Calculated properties

| Formula | Space group | Case | Functional | Remark | Formation enthalpy [eV] |
|---|---|---|---|---|---|
| chalcopyrite CuGaSe2 | I-42d | neutral Se vacancy, 32-atom cell, from the pure elements | PBEsol+D3 | doubtful: it includes the strain energy of another functional's geometry | 2.8 |